Simulation summary

Crystal & Case & Method & Remark & Result \\
\hline
rock-salt CaO with 4 Be for Ca in 16 formula units & one quasi-random cell, stress-free, space group P1 & r²SCAN+rVV10 & not checked against measurements & CN_eff(Ca) 5.6; largest deviation of Ca from its ideal lattice site 0.42 angstrom; largest deviation of O from its ideal lattice site 0.72 angstrom \\
wurtzite Al$_{0.67}$Sc$_{0.33}$N co-doped with Ca (8.33% of cation sites) and Ti (8.33% of cation sites) & zero pressure, one Al$_{24}$Sc$_{16}$Ti$_4$Ca$_4$N$_{48}$ SQS & r²SCAN+rVV10 & - & CN_eff(Ca) 4.1; average bond length of Ca 2.277 angstrom; CN_eff(N) 3.6; average bond length of N 1.966 angstrom \\